Computed values

Formula, Space group, System, Functional, Remark, Result
amorphous In-Ga-Zn oxide (In:Ga:Zn = 5:1:3), -, "In atom (bonded to 5 O at 2.08 to 2.32 Å) (the lower in coupling of 2 such), defect-free, quenched sample 6", LAK on r²SCAN geometries, "such values missed their lab check, which had only other elements; a learned potential made the glass", quadrupole coupling constant C_Q of ¹¹⁵In 227 MHz
clean (100) facet of the cubic polymorph of TaN (distorted structure), -, "N atom (bonded to C and W) of intact adsorbed W(NtBu)2(NMe2)2, surface coverage 0.65 nm⁻²", r²SCAN ΔSCF on r²SCAN+rVV10 geometries, "not checked against measurements; the thin slab distorts; the surface is metastable, as it has a lower form; the slab is probably too thin, so it may be 0.4 eV off; at best metastable, as a reacted form is lower; a bond of the surface opens", "core-level N 1s binding-energy shift (relative to N bonded to C and W in gaseous W(NtBu)2(NMe2)2, after adding the adsorbate-free surface's work function) -1.90 eV; initial-state part of the N 1s shift (relative to N bonded to C and W in gaseous W(NtBu)2(NMe2)2, after adding the adsorbate-free surface's work function) 0.25 eV; final-state (screening) part of the N 1s shift (relative to N bonded to C and W in gaseous W(NtBu)2(NMe2)2, after adding the adsorbate-free surface's work function) -2.15 eV"
GaN(0001) with 5.7 × 10¹⁴ HF/cm² adsorbed on an initial termination of 75% Ga–NH2 and 25% Ga–NH3, -, 1.05 nm² surface cell, RPBE//r²SCAN+rVV10, the polar slab has an unscreened field, "E_vac(modified) − E_vac(unmodified), each relative to the potential deep in the slab 0.32 eV"
"Si(100)-(2×1), with one H on each dimer atom", -, "reaction Si-H* + SiH2(NHtBu)2 → Si-NHtBu* + SiH3(NHtBu) (ligand's swap with surface hydrogen), 1.18 nm² cell", rev-vdW-DF2//r²SCAN+rVV10, not checked against measurements, "adsorption energy prior to reaction (negative values indicate binding) -0.60 eV; energy of reaction ΔE_r (reactants and products both separated) 0.01 eV; energy of the adsorbed products relative to the separated reactants, prior to desorption -0.43 eV; energy of desorption of the volatile reaction product 0.43 eV"
"a-InGaZnO4, initially bare, after adding HF at 6.0 nm⁻²", -, "recoil ejection of F from the surface, F kicked along the outward surface normal with 6.129 eV, bonded by 1 F-Zn and 1 F-In bonds, 0.38 Å beneath the topmost atom, 1.16 nm² supercell, T = 0 K, single trajectory", r²SCAN molecular dynamics, the fragment may still share charge with the slab where its flight was stopped; a learned potential made the glass, attractive force drawing F back to the surface after 6.98 fs 2.16 eV/Å; attractive force drawing F back to the surface after 14.68 fs 2.16 eV/Å; attractive force drawing F back to the surface after 21.92 fs 1.80 eV/Å; attractive force drawing F back to the surface after 30.92 fs 1.22 eV/Å; attractive force drawing F back to the surface after 41.42 fs 0.71 eV/Å; attractive force drawing F back to the surface after 53.42 fs 0.45 eV/Å
β-Si3N4(0001) with 6.0 NH2 and 6.0 NH per nm², -, "band of the N-H stretch of hydrogen-bonded NH bonded to two Si (one mode per cell) at the reacting site after the step Ru(dmbd)(CO)3 → Ru(dmbd)(CO)2* + CO (dmbd = 2,3-dimethylbutadiene), 1.5 nm² cell", r²SCAN+rVV10, the product may have lower forms, average bond length for the stretching mode 1.012 Å; Cartesian interatomic force constant along the bond 41.1 eV/Å²; hydrogen-bonding distance r(H···N) 2.20 Å
amorphous In-Zn oxide (In:Zn = 2:1), -, "13 O atoms (those within 4 Å of the defect) at an O vacancy holding one H (charge +1; as H on metal; the missing O was bonded to 2 In and 2 Zn; nearest metals Zn at 1.8 Å, Zn at 2.0 Å, In at 2.1 Å, In at 3.0 Å and In at 3.7 Å)", r²SCAN, "not checked against measurements; a learned potential made the glass; includes a lasting rearrangement of the glass; without the cell's charged background, about 0.2 eV higher per unit of positive charge", mean initial-state ΔE_B(O 1s) relative to the same atoms with no defect 0.14 eV
Cu (copper), #225, "freestanding 1.14-nm-thick (110)-oriented thin film, 9 atomic layers thick, top surface covered by an ordered chlorine overlayer at 5.5 atoms nm⁻²", RPBE on rescaled r²SCAN geometries, not checked against measurements, "energy of adsorption per chlorine atom from 1/2 Cl2, negative when bound, neglecting zero-point vibrations -1.86 eV"
"In-Ga-Zn oxide (amorphous, 1:2:1 metal atomic ratio)", -, "O atom (bonded to 2 Ga and 1 Zn; 3.33 Å from the defect) at interstitial H (charge +1; as a hydroxyl; nearest metals Ga at 2.5 Å, Ga at 2.5 Å, Zn at 2.9 Å, In at 3.0 Å and In at 4.0 Å)", r²SCAN, "not checked against measurements; a learned potential made the glass; includes a lasting rearrangement of the glass; without the cell's charged background, about 0.2 eV higher per unit of positive charge; with the core hole its sign may differ", initial-state ΔBE(O 1s) vs. the O mean in the defect-free film -0.20 eV; initial-state O 1s core-level shift (CLS) from the same atom's binding energy in the pristine structure -0.03 eV
"individual Si atom on a defect-free, free-standing trigonal prismatic (1H) WS2 monolayer", -, -, rev-vdW-DF2 on r²SCAN+rVV10 geometries, "r2SCAN+rVV10 missed the one such barrier measured; bonds of the sheet break open; partly strain, at r2SCAN+rVV10's lattice constant", TS energy for crossing the sheet (free-atom reference) 1.95 eV
"hydroxylated monoclinic HfO2(-111), with 2.3 terminal OH and 2.3 bridging OH per nm²", -, "O atom (bonded to C, and to Hf of the surface; O-C 1.16 Å, O-surface Hf 2.50 Å) of intact adsorbed Co(CO)3(NO), coverage 0.76 per nm²", PBEsol ΔSCF on r²SCAN+rVV10 geometries, "its lab check passed, but had no case like this; a bond of the surface opens", "O 1s BE (vs. E_vac of the adsorbate-free surface, one-point calibration to experiment) 538.33 eV; XPS chemical shift of O 1s from the substrate component 2.99 eV"
"N2H4 adsorbed on Ge(100)-(2×1) with one OH and one H per dimer, all OH on the same side of the row", -, 0.78 intact molecules per nm², rev-vdW-DF2//r²SCAN+rVV10, not checked against measurements, E_ads (negative for stable adsorption) -0.80 eV
amorphous oxide of In and Zn in the atomic ratio 1:1, -, "Zn atom (bonded to 6 O; 2.90 Å from the defect) at interstitial H (charge +1; as a hydroxyl; nearest metals Zn at 2.5 Å, Zn at 2.5 Å, Zn at 2.5 Å, In at 2.7 Å and In at 2.8 Å)", LAK on r²SCAN geometries, "such values missed their lab check; a learned potential made the glass; includes a lasting rearrangement of the glass; the sign means little, as η is near 1", C_Q(⁶⁷Zn) -10.1 MHz
Sc substituting for one W atom at a depth of 4.6 Å in W(100), -, -, RPBE on rescaled rev-vdW-DF2 geometries, the same calculation in rev-vdW-DF2 missed its lab check on pure metals, "substitutional formation energy E_form (Sc supplied by solid scandium, W removed to solid tungsten) 0.78 eV"
a-Si:H with 10 at.% H (H12Si108 model), -, "reaction Si-H + NH3 → Si-NH2 + H2 of one molecule with one Si-H bond, avg. over 3 typical bond sites", r²SCAN+rVV10, "barely checked against measurements; a learned potential made the glass; some cells of the glass have a lower form; probably about 0.2 eV too low, to judge by coupled cluster on molecules", transition state energy E_TS (referenced to the free gas and pristine glass) 1.25 eV
corundum (aluminum oxide), -, "Tc_Al, lowest-energy configuration for each charge state", HSE, the supercell may bias an open shell's anisotropy; not checked against measurements, "minimum eigenvalue of the elastic dipole tensor P(q = +1), electron chemical potential at the VBM (positive for a defect that expands the host) 8.6 eV; elastic dipole tensor, middle principal component, q = +1, E_F at VBM, positive if the defect expands the lattice 8.6 eV; largest elastic dipole eigenvalue at charge +1, Fermi energy at the valence-band maximum (positive if the lattice expands) 15.9 eV"
amorphous oxide of Ga and Zn in the atomic ratio 5:1, -, "O atom (bonded to 3 Ga at 1.87 to 1.92 Å) (the higher in coupling of 2 such), quenched structure 5, no defects", r²SCAN with semicore states, such values missed their lab check; a learned potential made the glass, ¹⁷O C_Q 5.28 MHz
defect complex of an oxygen vacancy and an added hydrogen atom near the a-HfO2/a-Al2O3 heterointerface, -, "in the amorphous HfO2, 0.9 Å away from interface 1", HSE, one site in one model; the passivant doesn't stay bonded at the defect; includes a wider rearrangement of the stack; this method missed its lab check, +3/+1 trap level above the valence band edge of amorphous HfO2 3.18 eV
P adatom on Zr(0001), -, -, RPBE, not checked against measurements; the program warned about an electronic state; the slab's magnetism may be an artefact, adsorption energy relative to the free atom (negative = bound) -5.242 eV
BiSbTe3, P2/m, "Al on Sb's site, an ordered alloy, with the pure elements as reservoirs", rev-vdW-DF2 with HSE06 band edges, an unsure finite-size correction; not checked against measurements, midgap formation energy -0.45 eV; equilibrium charge state for a mid-gap Fermi level 0.00 e
ligand exchange reaction [Zn(C3H4N2)2(H2O)4]²⁺ + C3H4N2 → [Zn(C3H4N2)3(H2O)3]²⁺ + H2O in water, -, "ligand, in any protonation state: imidazole", ωB97M-V/C-PCM//B3LYP-D4 with no outer waters, the same calculation in ωB97M-V/SMD missed its lab check, lg K for complex formation at 25 °C 4.0
zinc-blende aluminum arsenide, #216, "Be_Al-Te_As complex, charge 0, atom: Al with 3 As at 2.44 Å and 1 Te at 2.67 Å, 2.7 Å from the defect", r²SCAN, -, net Bader charge on Al in the ground state 1.97 e; change in Al Bader charge relative to the perfect crystal -0.02 e
reaction Al(dmap)Cl2* → Al(dmap)Cl* + Cl* on Al/Cu-terminated θ-CuAl2(101), -, dmap: 1-dimethylamino-2-propoxide, optB88-vdW//rev-vdW-DF2, this method puts whole depositions too far uphill, ΔE_r (each adsorbed species calculated separately) -0.07 eV
"hydroxylated monoclinic-phase ZrO2(-111) slab with 2.3 on-top OH, 2.3 bridging OH and 2.3 H2O per nm²", -, "reaction O-H* + Ti(OiPr)4 → O-Ti(OiPr)3* + iPrOH (first ligand exchange), 1.33 nm² surface cell", HSE06-D3(BJ)//r²SCAN+rVV10, not checked against measurements, "adsorption energy prior to reaction, negative for binding -2.72 eV; E_rxn (separated products vs. separated reactants) -1.17 eV; energy change from the separated reactants to the separated products, at the energetically preferred site found -2.44 eV; ΔE_rxn from the separated reactants to the adsorbed products, prior to desorption -2.02 eV; desorption energy of the volatile product 0.85 eV"